Computed values

When Be4NbSY2 [R-3m] is calculated with DFT (r2SCAN), the net magnetic moment is 0.00 μB per atom.
We ran hybrid DFT (HSE06) on Be2O5Y2 [Pc] and found that its theoretical least direct gap is 3.26 eV.
We ran the RPA on two polymorphs (on PBEsol's orbitals) on BeSiN2 [P-4m2] and found that its energy above the other structure by the RPA is 6 meV per atom.
When ErPtSb [F-43m] (species: H2, one step: H2) is calculated with r2SCAN+rVV10, the energy given off on taking up H2 is 0.00 eV per molecule and the mass that the first step takes up as H2 is 0.00 %.
When YZrO2N [C2/c] is calculated with hybrid DFT (HSE06), the theoretical band gap is 3.53 eV.
When AcAu2 [I4/mmm] is calculated with DFT (r2SCAN), the density is 13.12 g/cm³, the energy above competing phases is 121 meV/atom, the cohesive energy is 4.25 eV/atom and the states at Fermi level is 0.48 per eV per atom.
We ran DFT (r2SCAN) on Ge2Mn3Sb [Cmcm] and found that its volume is 17.9 Å³ per atom.
When F6Mn3Rb2 [R-3m] is calculated with r2SCAN+U, the volume is 29.5 Å³ per atom.
We ran an optimally tuned hybrid (PBE-based) on chalcopyrite zinc germanium nitride and found that its tuned share of exact exchange at short range is 21.2 % and its spread of the Wannier function that it's tuned on is 1.46 Å².
When PScSe4Th2 [C2/c] is calculated with PBEsol, fully quasi-harmonic, the mean linear thermal expansion at 300 K in the full quasi-harmonic approximation by PBEsol is 10.4 10⁻⁶/K.
When CaCsPS4 [P2_1] is calculated with DFT (PBE), the net magnetic moment is 0.00 μB per atom.
When TlMnO(OH)3 [P-1] is calculated with r2SCAN+U+rVV10, the largest atomic moment is 2.59 μB, the magnetisation is 0.00 T and the lead of parallel spins over the best other order is -1 meV per magnetic atom.